When HgPdSi₂ (space group Cmcm) is calculated with PBE, the crystallographic density D_x is 8.410 g/cm³, the mean nearest-neighbour distance is 2.568 Å, the lattice constant a is 4.004 Å, the length of lattice vector b is 19.36 Å, the lattice parameter c is 3.700 Å and the mean distance between the mercury site and the 10 closest atoms is 3.065 Å.